First-principles data

At the DD-r2SCAN level, La on Hf's site next to Ti on Hf's site in HfZrO4 in Pc (an ordered alloy, in its lowest form at each charge) (remark: the pair may not be bound; its two charges lie on unlike sites or axes; not checked against measurements) shows an E(3-/2-) - E_VBM of 5.60 eV, a dε(-2/-3)/dP, referenced to the VBM of 31 meV/GPa and a shift per unit pressure of the (-2/-3) trap depth measured from the conduction band edge, EC − ET of -17 meV/GPa.
According to PBE0-D3(BJ) on r2SCAN+rVV10 geometries, one H2O molecule in amorphous GeSe2 network (at one supercell's bottleneck, with a closest H–Se contact of 2.38 Å and its centre 2.47 Å from the nearest atom of the empty host) (remark: not checked against measurements; a learned potential made the glass; bonds of the glass change; a lower path may be missing; the top is approximate, as no saddle converged) has a permeation energy barrier ΔE_perm (top of the easiest pathway through the glass, with the free gas as zero) of -0.02 eV and an overall diffusion barrier along the optimal minimum-energy path (MEP) through the glass, referenced to the lowest-energy site of 0.43 eV.
According to r2SCAN, Mg on B's site next to a vacancy of N in h-BN in P63/mmc (at the measured lattice, charge 0, atom: B with 2 N at 1.42 to 1.46 Å, 1.4 Å from the defect) (remark: the vacancy's electrons may be shared out unevenly) has a net Bader charge on B in the ground state of 1.44 e and a shift in the QTAIM atomic charge of B from its value in the defect-free crystal of -0.78 e.
According to ωB97M-V/SMD//B3LYP-D4, NH3-mediated Ge–Si bond hydrolysis in Ge(OH)3–SiH3 (SiGe cluster model) in water (3 additional explicit water molecules, 1 M etchant, associative mechanism) (remark: this method missed its lab check) has a free energy of the pre-reaction complex with respect to the isolated reactants at 25 °C of 20.6 kJ/mol, an activation free energy ΔG‡ from the isolated reactants to TS1 at 25 °C (H transfer with formation of the Ge-O bond) of 42.6 kJ/mol, a Gibbs free energy of the first intermediate (adduct) relative to the separated reactants at 25 °C of 40.9 kJ/mol, a ΔG‡(TS2) with respect to the separated reactants for Ge–Si bond scission at 25 °C of 120.8 kJ/mol, a Gibbs free energy change at 25 °C from the separated reactants to the second intermediate, with the bond broken and a new group bonded to the central atom of 112.7 kJ/mol and a TS3 free energy referenced to the free reactants (H transfer, 25 °C) of 118.5 kJ/mol.
At the HSE06 on r2SCAN geometries level, an O atom (bonded to 2 Ga; to 3 Ga without the defect; 2.44 Å from the defect) at an O vacancy holding one H (charge -1; as H on metal; the missing O was bonded to 3 Ga and 1 Zn; nearest metals Ga at 1.5 Å, Ga at 1.8 Å, Zn at 2.2 Å, Ga at 2.4 Å and Zn at 3.4 Å) in a-InGaZnO (In:Ga:Zn = 1:4:1) (remark: such values missed their lab check; a learned potential made the glass; it may ionize in a larger cell; metals trap two of the electrons, and in HSE06 such forms are almost never as stable as charge +1) shows a C_Q (e²qQ/h) of ¹⁷O of -6.89 MHz.
At the one-shot HSE06 on r2SCAN+rVV10 orbitals and geometries level, a free-standing (101) film of 6 cation layers cut from rutile (P42/mnm) GeO2 (2×1 cell, with 6 H2O taken up on each face per 46 Å² cell) (remark: not checked against measurements) shows an E_rel (refs. bulk P42/mnm rutile and free H2O, 0 K) of -147.4 meV per cation.
At the r2SCAN on HSE06 geometries level, the Cd-Cd pair (Cd(In)–Cd(In)) in zinc blende indium(III) phosphide in F-43m (charge -1, spin 1/2, about C2v symmetry, nucleus: P with 2 In at 2.52 Å and 2 Cd at 2.60 Å, with the most spin) (remark: probably depends on the cell's size) shows an integrated spin magnetization in the atom's Voronoi volume of 0.242 electrons.
According to LAK ΔSCF on r2SCAN geometries, an O atom (of a hydroxyl; neighbours Zn at 1.87 Å (which has 4 O), Zn at 1.93 Å (4 O); H at 0.972 Å; 0.97 Å from the defect) at interstitial H (charge +1; as a hydroxyl; nearest metals Zn at 2.4 Å, Zn at 2.5 Å, Ga at 2.6 Å, Zn at 2.7 Å and Ga at 3.4 Å) in amorphous Ga-Zn-O with Ga:Zn = 1:2 (remark: a learned potential made the glass; includes a lasting rearrangement of the glass; without the cell's charged background, about 0.2 eV higher per unit of positive charge) has an O 1s core-level shift (CLS) from the mean O binding energy in the pristine film of 0.97 eV.
According to LDA, perovskite BaZrO3 with 2 La for Ba and 1 Ba vacancy in 8 formula units (lowest arrangement found, stress-free, space group Pm, pseudocubic axes a ≤ b ≤ c) (remark: not checked against measurements) has a unit cell parameter a of 4.097 Å, a b-axis length of 4.102 Å, a unit-cell dimension c of 4.119 Å, a V/f.u. of 69.23 Å^3, an average cation–anion–cation bond angle between linked octahedra of 162.5 degrees and a largest cell-angle deviation Δθ_max from 90° of 0.1 degrees.
At the r2SCAN ΔSCF on r2SCAN+rVV10 geometries level, an N atom (in C4H10N; bonded to 2 C, and to Ge of the surface) of the adsorbed product of the step SiH2(NEt2)2 → SiH2(NEt2)* + NEt2* on bare Ge(100) in the p(2×2) buckled-dimer reconstruction (coverage = 0.78/nm2) (remark: not checked against measurements; the product may have lower forms) shows a N 1s ΔEB vs. gas-phase BDEAS N bonded to 2 C and Si of -1.09 eV, an initial-state part of the N 1s shift (relative to N bonded to 2 C and Si in gaseous SiH2(NEt2)2) of 1.12 eV and a final-state (screening) part of the N 1s shift (relative to N bonded to 2 C and Si in gaseous SiH2(NEt2)2) of -2.21 eV.
According to RPBE on r2SCAN geometries, Cd impurity in titanium (Ti) in P6_3/mmc (remark: the same calculation in r2SCAN missed its lab check on differences between solutes; this route is in doubt) has an equilibrium activation energy for diffusion by the vacancy mechanism, relative to its most stable site of 2.60 eV.
According to r2SCAN+rVV10, hydroxylated α-Al2O3(1-102), with 4.1 terminal OH and 4.1 bridging OH per nm², after adsorbing 6.6 HCl per nm² (1.22 nm² cell) (remark: a rebuilt layer, which a real surface needn't reach; from a provisional projection; the starting surface has a lower form) has a baseline mean ICOHP per surviving Al–O back bond, prior to modification, surface Al that goes on to bond 1 added Cl of -4.84 eV and a ⟨ICOHP⟩ of intact Al–O backbonds, after modification, surface Al with 1 added Cl of -4.40 eV.
According to HSE06, the B-Ti pair (B(Mg)–Ti(Mg)) in magnesia (MgO) in Fm-3m (charge +2, spin 1/2, about C1 symmetry, nucleus: Mg with 6 O at 2.07 to 2.24 Å, 2.94 Å from the atom with the most spin) (remark: the isotropic part lacks core polarization) has a ²⁵Mg isotropic hyperfine coupling constant of -0.57 MHz and an anisotropic ²⁵Mg hyperfine coupling constant b (A∥ = a + 2b) of -0.17 MHz.
At the r2SCAN+rVV10 level, the reaction Si-O + H2 → Si-H + H-O of one molecule with one Si-O bond in amorphous La2Si2O7 network (at a representative 1.61 Å Si–O bond, with the attacked Si coordinated by 4 O, and the leaving O by 1 Si and 2 La at 100° and 143° to that bond) (remark: a learned potential made the glass) shows a ΔZPE of the pre-reaction complex (vs. free molecule + bare glass) of 0.21 eV.
According to RPBE//r2SCAN+rVV10, the removal of one surface atom as AlF3(g) on F-covered AlN(10-10) at a coverage of 8.6 F atoms/nm², starting from the clean surface (0.93 nm² slab cell) (remark: not checked against measurements; a rebuilt layer, which a real surface needn't reach; an upper bound) has an E_removal (easiest site found, any ligands from the surface) of 4.01 eV.
According to r2SCAN, the interstitial H atom diffusing along the (131) twin boundary of C54-structure TiSi2 (with a the shortest axis and c the longest) (remark: not checked against measurements) has a defect formation energy at the boundary minus that of the same defect in bulk TiSi2 of -0.27 eV.